Calculated properties

| crystal | case | method | remark | local spin population from Voronoi analysis [electrons] |
|---|---|---|---|---|
| monoclinic hafnium dioxide | C atom occupying an O lattice site adjacent to a Ti atom occupying a Hf lattice site, charge +1, spin 1/2, on the O site with 3 Hf at a mean 2.08 Å, about C1 symmetry, nucleus: Hf with 7 O at 2.02 to 2.34 Å, 3.12 Å from the atom with the most spin | PBEsol on HSE06 geometries | this charge is never the stable one | 0.018 |